DFT results

CH3CHCH2* → CH3CHCH* + H* on Al/Cu-terminated η2-CuAl(001) (axes b < c < a) was studied in harmonic transition-state theory on optB88-vdW//rev-vdW-DF2 (remark: the same calculation in rev-vdW-DF2 missed its lab check on barriers), where its base-10 logarithm of the forward reaction rate constant in s⁻¹ at 200 °C equals 1.5, its base-10 logarithm of the forward reaction rate constant in s⁻¹ at 300 °C equals 3.6, its base-10 logarithm of the forward reaction rate constant in s⁻¹ at 400 °C equals 5.1, its log10 of the reverse rate coefficient in s⁻¹ per surface site at 300 °C, for unit coverages of the reacting species equals 7.9 and its log10 of the probability of reaction per surface impingement from the gas at 300 °C equals -2.1.

Hf0.5Zr0.5O2 (polar orthorhombic Pca2₁) doped with Zn on 3.12% of the cation sublattice and charge-balanced by vacancies on 1.56% of O sites (epitaxially strained to the (001) plane of the polar phase at -2% biaxial strain, in its own lowest-energy orientation, single Zr16Hf15ZnO63 SQS) was studied in r²SCAN+rVV10, where its effective CN of Zn equals 4.8, its average bond length lav of Zn equals 2.077 Å, its effective CN of Hf equals 6.7, its average bond length lav of Hf equals 2.125 Å, its effective CN of Zr equals 6.6 and its average bond length lav of Zr equals 2.140 Å.

Within r²SCAN with HSE06 band edges, a substitutional Bi impurity at the Al site in cubic Ga3AlP4 [P-43m, no. 215] (chemically ordered alloy) (remark: such peaks were too low in GaN) is found to have a luminescence band maximum for radiative capture of a hole by the defect with charge 0 of 1.08 eV.

Within r²SCAN + transition-state theory, V_O defect in amorphous In-Sb oxide, In/Sb = 5/1 (mean across sites) (remark: a learned potential made the glass; not checked against measurements) is found to have a log10 k_hop(100 °C) in s⁻¹, minimum-Em vacancy jump, vacancy charge +2 of 6.2, a log10 k_hop(250 °C) in s⁻¹, minimum-Em vacancy jump, vacancy charge +2 of 8.2 and a log10 k_hop(400 °C) in s⁻¹, minimum-Em vacancy jump, vacancy charge +2 of 9.2.

The band of the O-H stretch of OH bonded to two Zn (one mode per cell) at the reacting site before the step O-H* + WF6 → O-WF5* + HF on amorphous InGaZnO4 with 6.9 OH per nm² (1.2 nm² cell) was studied in DFT (PBEsol) (remark: one small patch, and a learned potential made the glass), where its average length of the bonds undergoing the stretching vibration equals 0.976 Å.

Within HSE06 hybrid DFT, the Li-Fe pair (Li_i–Fe_Ga) in monoclinic gallium oxide (charge +1, spin 5/2, on the Ga site with 6 O at a mean 2.00 Å, about C1 symmetry, nucleus: O with 1 Li at 1.83 Å, 2 Ga at 1.87 to 2.04 Å and 1 Fe at 2.00 Å, 2.0 Å from the atom with the most spin) is found to have an isotropic hyperfine parameter a for ¹⁷O of -12.7 MHz, an electron–nuclear dipolar coupling constant T for ¹⁷O (A∥ = A_iso + 2T) of -2.39 MHz, a nuclear quadrupole coupling constant of ¹⁷O of 4.36 MHz, a quadrupolar asymmetry parameter ηQ of 0.84, a Voronoi atomic spin population ρ of 0.108 electrons and a Ns↑ − Ns↓ in the atom's PAW sphere of 0.008 electrons.

Within PBEsol at r²SCAN's lattice, C on O's site next to Y on Hf's site in monoclinic HfO2 [P21/c] (charge +2, at a 3-fold site of O, C1 symmetry, local vibrational mode: the highest of 2, mainly a stretch of O-C) (remark: its lab check passed, but had no case like this) is found to have a harmonic vibrational wavenumber of 1077 cm^-1.

One He atom captured by the Si monovacancy in Ni2Si (dinickel silicide) [Pnma, No. 62] (He coordination: 10 Ni, includes vacancy creation, reference states: gaseous He, pure element for removed Si) was studied in r2SCAN meta-GGA (remark: not checked against measurements), where its heat of solution without zero-point correction equals 4.17 eV and its ZPE-corrected solution energy equals 4.25 eV.

Within r²SCAN+rVV10//rev-vdW-DF2, the dissociation of adsorbed Si3H8 into adsorbed SiH3SiHSiH3 and adsorbed H on the Si-terminated (111) surface of CoSi2 precovered with 3.4 ethylcyclopentadienyl (EtCp) per nm² (surface cell area 1.49 nm²) (remark: the same calculation in rev-vdW-DF2 missed its lab check on clean surfaces' barriers; the layer has a lower arrangement that the search missed) is found to have an energy barrier for the surface reaction from the adsorbed initial state of 2.06 eV and an Ea,app (from the gas-phase reactant) of 1.63 eV.

the aqueous cleavage of the Si-C bond of SiF3-CH=CH2 (a cluster model of a low-k film, as made or after a plasma) by water (3 further explicit waters, in pure water, associative path) was studied in B3LYP-D4/C-PCM (remark: this method missed its lab check), where its Gibbs energy change at 25 °C on going from the structure at the foot of the ωB97M-V barrier to the one at its top equals 114.1 kJ/mol.

Within HISS, Sn_In point defect close to the interface of amorphous Al2O3 on amorphous In3GaZn2O8 (2.4 Å from interface 1 in a-In3GaZn2O8, coordinated by 5 O) (remark: one site in one model; shallow levels aren't counted) is found to have a lowest-formation-energy charge state across the whole amorphous In3GaZn2O8 band gap of 1 e.

Within LAK on r²SCAN geometries, a Zn atom (bonded to 5 O at 2.02 to 2.29 Å) in amorphous InZnO_x (In/Zn = 1/5) (pristine, quenched model 3) (remark: such values missed their lab check; a learned potential made the glass) is found to have a ⁶⁷Zn NMR quadrupolar coupling parameter C_Q of 10.0 MHz.

Within ωB97M-V//ωB97X-D3(BJ), the gas-phase protolysis SiH(N(CH3)2)3 + HI → SiHI(N(CH3)2)2 + HN(CH3)2 is found to have an Eckart tunnelling correction κ for the highest-energy TS at 100 °C of 1, an Eckart tunnelling correction κ for the highest-energy TS at 200 °C of 1, an Eckart tunnelling correction κ for the highest-energy TS at 300 °C of 1 and an Eckart tunnelling correction κ for the highest-energy TS at 400 °C of 1.

V_O with 2 N substituted for 2 adjacent O near the amorphous SiO2/amorphous InGaZnO4 interface (model 2) (0.5 Å deep in a-InGaZnO4, measured from interface 2) was studied in HSE06 hybrid DFT (remark: one site in one model; involves a charge at which two N have bonded as N2 or its anion; the defect moves or rebonds away from this site; this method missed its lab check), where its isotropic part of the 14N hyperfine tensor at the atom with the largest spin, charge state +5 equals 15.2 MHz.

Within transition-state theory on r²SCAN+rVV10, a single Bi adatom at a densely packed step edge of Pt(100) (remark: this method missed its lab check on barriers; the program warned about an electronic state) is found to have a downhill hop rate across the step edge, per path, 25 °C of 2.5e-08 s⁻¹, a downhill hop rate across the step edge, per path, 100 °C of 0.00024 s⁻¹, a downhill hop rate across the step edge, per path, 250 °C of 8.6 s⁻¹ and a downhill hop rate across the step edge, per path, 400 °C of 2800 s⁻¹.

One impact of a neutral 5 eV O atom on single free-standing layer of hexagonal BN (incident along the normal, aimed at a point 0.1 Å from the highest B atom, on a line that passes 0.10 Å from B at the top and 1.38 Å from N at the top, slab at 0 K, at the moment of the greatest force on the projectile) was studied in RPBE on r²SCAN geometries (remark: not checked against measurements; one trajectory, not a mean), where its potential energy with respect to the substrate at rest and the projectile at infinite separation equals 3.43 eV.